{"compound": "CdZnHfSc", "space_group": "P4mm, No. 99", "system": "lattice fixed to that of ScHfZnIn", "method": "DFT-r2SCAN", "average nearest-neighbor distance [Å]": 2.927, "average of the 12 shortest interatomic distances from the Cd site [Å]": 3.125}
{"compound": "ordered Cs0.75Rb0.25Br", "space_group": "Cmmm, No. 65", "system": "uniaxially strained by +3% along [001], zero transverse strain", "method": "DFT-r2SCAN", "average nearest-neighbor distance [Å]": 3.590, "shortest Cs–neighbor distance in the first coordination shell [Å]": 3.613, "longest Cs bond length in the first coordination shell [Å]": 3.733}
{"compound": "LiYSe2", "space_group": "P4/mmm", "system": "on the lattice of LiYS2", "method": "DFT-r2SCAN", "average nearest-neighbor distance [Å]": 2.649, "average of the 6 shortest interatomic distances from the Se site [Å]": 2.726}
{"compound": "Ag4Pd4Ge", "space_group": "I4/mmm", "system": "on the lattice of Cu4Ag4Ge", "method": "DFT-r2SCAN", "average nearest-neighbor distance [Å]": 2.725, "average of the 12 shortest interatomic distances from the Pd site [Å]": 2.761}
{"compound": "YTeH", "space_group": "P-6m2, No. 187", "system": "uniaxially strained by -3.6% along [0001], zero transverse strain", "method": "DFT-r2SCAN", "average nearest-neighbor distance [Å]": 2.570, "shortest Y–neighbor distance in the first coordination shell [Å]": 2.314, "longest Y bond length in the first coordination shell [Å]": 2.314}
{"compound": "Ag2KSbSe4", "space_group": "I-42m, No. 121", "system": "+1% equibiaxial strain in (100), other strain components zero", "method": "DFT-r2SCAN", "average nearest-neighbor distance [Å]": 2.660, "shortest K–neighbor distance in the first coordination shell [Å]": 3.363, "longest K bond length in the first coordination shell [Å]": 3.363}
{"compound": "PtTi4", "space_group": "R-3m, No. 166", "system": "lattice fixed to that of V4Pt", "method": "DFT-r2SCAN", "average nearest-neighbor distance [Å]": 2.552, "average of the 14 shortest interatomic distances from the Ti site [Å]": 2.767}
{"compound": "Nb3Sc2Zn", "space_group": "P4/mmm", "system": "on the lattice of Zr3Sc2Zn", "method": "DFT-r2SCAN", "average nearest-neighbor distance [Å]": 3.048, "average of the 12 shortest interatomic distances from the Nb site [Å]": 3.148}
{"compound": "Ag2NiLa3", "space_group": "P4/mmm, No. 123", "system": "lattice fixed to that of Y3NiAg2", "method": "DFT-PBEsol", "average nearest-neighbor distance [Å]": 2.994, "average first-shell bond length around the La site [Å]": 3.207}
{"compound": "Al4Ni3Fe", "space_group": "P4/mmm, No. 123", "system": "+2.4% equibiaxial strain in (100), other strain components zero", "method": "DFT-r2SCAN", "average nearest-neighbor distance [Å]": 2.501, "shortest Fe–neighbor distance in the first coordination shell [Å]": 2.470, "longest Fe bond length in the first coordination shell [Å]": 2.470}
{"compound": "HfCs2F6", "space_group": "P-3m1, No. 164", "system": "lattice fixed to that of Fr2HfF6", "method": "DFT-r2SCAN", "average nearest-neighbor distance [Å]": 2.272, "average of the 12 shortest interatomic distances from the Cs site [Å]": 3.286}
{"compound": "Mo2CrTa3", "space_group": "P4/mmm, No. 123", "system": "lattice fixed to that of Ta3WMo2", "method": "DFT-r2SCAN", "average nearest-neighbor distance [Å]": 2.778, "average of the 8 shortest interatomic distances from the Cr site [Å]": 2.749}
{"compound": "Rb2SeCl6", "space_group": "Fm-3m", "system": "on the lattice of Rb2SnCl6", "method": "DFT-r2SCAN", "average nearest-neighbor distance [Å]": 2.679, "average of the 6 shortest interatomic distances from the Se site [Å]": 2.418}
{"compound": "NiCoLaAs2", "space_group": "I-4m2, No. 119", "system": "uniaxially strained by -3% along [001], zero transverse strain", "method": "DFT-PBEsol", "average nearest-neighbor distance [Å]": 2.489, "shortest La–neighbor distance in the first coordination shell [Å]": 3.162, "longest La bond length in the first coordination shell [Å]": 3.181}
{"compound": "VGdO4", "space_group": "P2/c, No. 13", "system": "lattice fixed to that of GdTaO4", "method": "DFT-PBEsol", "average nearest-neighbor distance [Å]": 1.873, "average of the 6 shortest interatomic distances from the V site [Å]": 1.976}
{"compound": "InB4NP4", "space_group": "R3m, No. 160", "system": "lattice fixed to that of InB4NAs4", "method": "DFT-r2SCAN", "average nearest-neighbor distance [Å]": 1.959, "average first-shell bond length around the P site [Å]": 2.077}